When RbTaOCl4 in P2/c is calculated with r2SCAN+rVV10, the calculated VBM–CBM gap is 3.31 eV.

When LuYCl3 in C2/m is calculated with HSE06, the calculated VBM–CBM gap is 1.31 eV.

When Pb2MgF6 in P-3m1 is calculated with HSE06, the calculated VBM–CBM gap is 6.12 eV.

When ThUB24 in P4/mmm is calculated with r2SCAN, the calculated VBM–CBM gap is 0.00 eV.

When CuZnGeSi2As5 in Cm is calculated with HSE06, the calculated VBM–CBM gap is 0.00 eV.

When Nb2PTe2 in R-3m is calculated with r2SCAN+rVV10, the calculated VBM–CBM gap is 0.00 eV.

We ran HSE06+D3 on CuSi2P3 in Cc and found that its calculated VBM–CBM gap is 0.92 eV.

We ran r2SCAN on ThPd5 in C2/m and found that its calculated VBM–CBM gap is 0.00 eV.

Measurements on Mg3P2 (Ia-3) find a band gap of 1.6 eV (approximate value). We ran HSE06 on cubic Mg3P2 and found that its calculated VBM–CBM gap is 2.24 eV.

When Ba2InSbO6 in Fm-3m is calculated with DD-r2SCANH with spin-orbit coupling, the calculated VBM–CBM gap is 3.70 eV.

When RbTlBr2 in Fm-3m is calculated with r2SCAN+rVV10, the calculated VBM–CBM gap is 3.74 eV.

We ran HSE06 on RbK(IO3)2 in R3 and found that its calculated VBM–CBM gap is 5.66 eV.

When LaTcGeSi in Cmcm is calculated with r2SCAN, the calculated VBM–CBM gap is 0.00 eV.

Measurements on ZnTe (F-43m) find a band gap of 2.26 eV (cubic, 300 K). We ran GW (G0W0@r2SCAN) on zincblende ZnTe (start: r²SCAN) and found that its calculated VBM–CBM gap is 2.65 eV.

We ran HSE06 on double perovskite LiBa2ReO6 in Fm-3m and found that its calculated VBM–CBM gap is 3.25 eV.

When NaVWO6 in Cm is calculated with HSE06, the calculated VBM–CBM gap is 4.49 eV.